orthorhombic AuSn4(001) on a trigonal Ge2Sb2Te5(0001) substrate was studied in r2SCAN+rVV10, where its closest atomic contact across the interface equals 3.12 angstrom and its interface dipole barrier equals 0.0487 eV.
bcc V(100) on a zinc-blende ZnTe(100) substrate, fit 2 was studied in r2SCAN+rVV10, where its closest atomic contact across the interface equals 2.54 angstrom and its interface dipole barrier equals 0.150 eV.
Within r2SCAN+rVV10, P3121 BiPO4(0001) on Fd-3m Si(111) is found to have a closest atomic contact across the interface of 1.71 angstrom.
Within r2SCAN+rVV10, hexagonal YGa2(11-20) on an orthorhombic BaCl2(001) substrate is found to have a closest atomic contact across the interface of 2.83 angstrom and an interface dipole barrier of 1.35 eV.
orthorhombic BaPd(010) on a chalcopyrite-type CuPN2(101) substrate was studied in r2SCAN+rVV10, where its closest atomic contact across the interface equals 2.43 angstrom and its interface dipole barrier equals -2.82 eV.
hexagonal NbSe2(0001) on an orthorhombic CuSbS2(001) substrate was studied in r2SCAN+rVV10, where its closest atomic contact across the interface equals 3.21 angstrom and its interface dipole barrier equals 1.34 eV.
Within r2SCAN+rVV10, monoclinic Ga2Se3(010) on a cubic C(110) substrate is found to have a closest atomic contact across the interface of 2.01 angstrom.
fcc Al(100) on an orthorhombic SrHfO3(010) substrate was studied in r2SCAN+rVV10, where its closest atomic contact across the interface equals 1.87 angstrom and its interface dipole barrier equals 1.87 eV.
P63/mmc Sr(10-11) on I4/mmm K2MgH4(001) was studied in r2SCAN+rVV10, where its closest atomic contact across the interface equals 2.80 angstrom and its interface dipole barrier equals 1.67 eV.
cubic YSe(100) on a cubic TiPtSn(100) substrate was studied in r2SCAN+rVV10, where its closest atomic contact across the interface equals 2.68 angstrom and its interface dipole barrier equals -1.18 eV.
Cmc21 SrBi2Ta2O9(100) on I-4 Cu2ZnSnS4(100), fit 2 was studied in r2SCAN+rVV10, where its closest atomic contact across the interface equals 1.99 angstrom.
Pm-3n Nb3Au(100) on Pnma CaMnO3(010) was studied in r2SCAN+rVV10, where its closest atomic contact across the interface equals 2.06 angstrom and its interface dipole barrier equals -2.17 eV.
Within r2SCAN+rVV10, zircon-type GdVO4(110) on a SiO2(001) [P41212] substrate is found to have a closest atomic contact across the interface of 1.66 angstrom and an interface dipole barrier of -3.05 eV.
Within r2SCAN+rVV10, I4/mcm CuAl2(110) on C2/c Y2SiO5(11-1) is found to have a closest atomic contact across the interface of 1.79 angstrom and an interface dipole barrier of 2.04 eV.
Within r2SCAN+rVV10, L12 NbIr3(100) on a tetragonal Cu2ZnGeSe4(001) substrate is found to have a closest atomic contact across the interface of 2.55 angstrom and an interface dipole barrier of 0.272 eV.
fcc Au(110) on a cubic RbAu(110) substrate was studied in r2SCAN+rVV10, where its closest atomic contact across the interface equals 2.73 angstrom and its interface dipole barrier equals 2.48 eV.